tetragonal Tc5Si3 (111) (space group I4/mcm, No. 140)
functional: r2SCAN
surface energy: 2.4 J/m2

cubic Ho3TlN (211) (space group Pm-3m, No. 221)
functional: r2SCAN
surface energy: 1.4 J/m2

FeCo5Ga6 (space group Immm), (001) surface
functional: r2SCAN
surface energy: 1.5 J/m2

trigonal AgSn2Te3 (0001) (space group P-3m1, No. 164)
functional: r2SCAN+rVV10
surface energy: 0.5 J/m2

orthorhombic Hf4O (021) (space group Cmce, No. 64)
functional: r2SCAN
surface energy: 2.1 J/m2

Y6Bi17NbO36 (space group P1), (210) surface
functional: r2SCAN
remark: perhaps lowered by a distortion
surface energy: 0.5 J/m2

tetragonal KPN2 (001) (space group I-42d, No. 122)
functional: r2SCAN+rVV10
surface energy: 1.5 J/m2

hexagonal FeCo3Ni3 (10-10) (space group P6_3/m, No. 176)
functional: r2SCAN
surface energy: 2.6 J/m2

Li2MgSnS4 (space group Pmn21), (120) surface
functional: r2SCAN+rVV10
surface energy: 0.5 J/m2

cubic ytterbium oxide (100)
functional: r2SCAN
surface energy: 2.4 J/m2

orthorhombic TaW (111) (space group Cmmm, No. 65)
functional: r2SCAN+rVV10
surface energy: 3.4 J/m2

tetragonal CoGa2 (101) (space group P4/mmm, No. 123)
functional: r2SCAN
surface energy: 1.5 J/m2

orthorhombic YOs2SiC (112) (space group Cmcm, No. 63)
functional: r2SCAN+rVV10
surface energy: 2.1 J/m2

rhombohedral YZrCo7 (11-23) (space group R-3m, No. 166)
functional: r2SCAN
surface energy: 2.2 J/m2

trigonal Bi4Sb2Te3 (0001) (space group P-3m1, No. 164)
functional: r2SCAN+rVV10
surface energy: 0.2 J/m2

Ba24Zr5WO36 (space group P-3), (10-1) surface
functional: r2SCAN
remark: perhaps lowered by a distortion
surface energy: 0.7 J/m2